DFT results

Compound & System & Functional & Remark & Quadrupole coupling C_Q of ¹⁷O [MHz] \\
\hline
amorphous indium gallium oxide with an atomic In:Ga ratio of 2:1 & O atom (bonded to 3 In and 1 Ga; 3.86 Å from the defect) (the lower in coupling of 2 such) at interstitial H (charge -1; as a hydroxyl; nearest metals Ga at 2.3 Å, In at 2.6 Å, Ga at 2.7 Å, In at 3.0 Å and Ga at 3.5 Å) & LAK on r2SCAN geometries & such values missed their lab check; a learned potential made the glass; it may ionize in a larger cell; metals trap two of the electrons, and in HSE06 such forms are almost never as stable as charge +1; includes a lasting rearrangement of the glass & -2.01 \\